First-principles data

When rs-ZnO doped with 4.17 cat.% Na and compensated by V_O on 2.08% of the O sites (zero pressure, one Zn$_{46}$Na$_{2}$O$_{47}$ SQS) is calculated with DFT (LDA) (remark: the same calculation in r2SCAN+rVV10 missed its lab check), the energy relative to the wurtzite phase is 165.6 meV per formula unit.
When rs-GaN with 4.17 cation% Ca and 4.17 cation% Ge (zero pressure, one Ga$_{44}$Ca$_{2}$Ge$_{2}$N$_{48}$ SQS) is calculated with r2SCAN+rVV10 (remark: this method missed its lab check), the energy relative to the wurtzite phase is 811.4 meV per formula unit.
When rs-ZnO with 8.33 cation% Li and 8.33 cation% Y (zero pressure, one Zn$_{40}$Li$_{4}$Y$_{4}$O$_{48}$ SQS) is calculated with DFT (PBEsol) (remark: the same calculation in r2SCAN+rVV10 missed its lab check), the energy relative to the wurtzite phase is 118.1 meV per formula unit.
When Al-doped rocksalt Zn$_{0.67}$Mg$_{0.33}$O with Al on 8.33% of cation sites and charge-compensating cation vacancies on 4.17% (zero pressure, one Zn$_{26}$Mg$_{16}$Al$_{4}$O$_{48}$ SQS) is calculated with DFT (LDA) (remark: the same calculation in r2SCAN+rVV10 missed its lab check), the energy relative to the wurtzite phase is -21.0 meV per formula unit.